Computed values

| crystal | case | method | remark | result |
|---|---|---|---|---|
| 6-cation-layer rutile (P42/mnm) TiO₂(100) slab in vacuum | bare slab subjected to a biaxial strain of +2% | one-shot HSE06 on r2SCAN+rVV10 orbitals and geometries | not checked against measurements | surface energy (mean of both faces, relative to the equally strained crystal) 0.7 J/m² |
| non-crystalline In–Ga–Zn oxide with [In]:[Ga]:[Zn] = 1:2:1 | In atom (bonded to 6 O; to 5 O without the defect; 2.62 Å from the defect) at interstitial H (charge +1; as a hydroxyl; nearest metals Ga at 2.5 Å, Ga at 2.5 Å, In at 2.6 Å, Ga at 2.9 Å and Ga at 3.3 Å) | DFT-r2SCAN | such values missed their lab check, which had only other elements; a learned potential made the glass | quadrupole coupling C_Q of ¹¹⁵In -178 MHz; field-gradient asymmetry η 0.74 |
| hydroxylated monoclinic ZrO₂(001) with 7.5×10¹⁴ cm⁻² bridging OH groups | reaction O-HfCl3* + H2O → O-HfCl2(OH)* + HCl (co-reactant's ligand exchange; following O-H* + HfCl4 → O-HfCl3* + HCl; the grafted Hf is bonded to two O and one OH of the surface), 1.07 nm² surface cell | ωB97M-V//r2SCAN+rVV10 | not checked against measurements | adsorption energy before reaction (negative if bound) -1.27 eV |
| initially pristine α-quartz SiO₂(0001) siloxane surface in which 2.8 oxygen atoms per nm² have each been exchanged for 2 F | 1.44 nm² surface cell | RPBE//r2SCAN+rVV10 | a rebuilt layer, which a real surface needn't reach | shift of the vacuum level from the unmodified surface (against the potential deep in the slab) 0.38 eV |
| the reaction CH3CH(CH3)C(CH3)CH3* → CH3C(CH3)C(CH3)CH3* + H* on Ru(0001) | - | rev-vdW-DF2 | this method missed its lab check; no saddle, as the path falls straight to the products | energy of the proposed path's top above the adsorbed reactant 0.23 eV |
| gaseous AsMe2(iPr) | name: isopropyldimethylarsine | binary-encounter-Bethe (BEB) theory on Hartree-Fock orbitals with an ωB97M-V threshold | not checked against measurements | total electron-impact ionization cross section at 70 eV 18.0 Å²; total electron-impact ionization cross section at 100 eV 17.3 Å²; total electron-impact ionization cross section at 200 eV 13.4 Å²; total electron-impact ionization cross section at 500 eV 7.72 Å²; total electron-impact ionization cross section at 1000 eV 4.64 Å² |
| amorphous Si₃N₄, surface groups: 4.3 NH₂/nm² + 4.3 NH/nm² | reaction NH2* + HCOOH → O2CH* + NH3, 1.16 nm² supercell, gas pressure 10 Pa | transition-state theory on ωB97M-V//r2SCAN+rVV10 | r2SCAN+rVV10 missed its lab check on sticking probabilities; its edge-sharing tetrahedra may be unusually reactive; one patch of a glass that a learned potential made; the slab has a lower form | Arrhenius activation energy of the reaction from the adsorbed state (250 °C) 0.91 eV; log10 of the rate constant of the reaction from the adsorbed state in s⁻¹ (250 °C) 4.8; log10 of the reverse rate constant in s⁻¹ (250 °C) 4.6; log10 of the reaction probability per collision (250 °C) -4.6 |
| gaseous AlCl2(OEt) | name: dichloro(ethoxo)aluminium | ωB97M-V without VV10//ωB97X-D3(BJ) | - | dipole moment 1.88 D |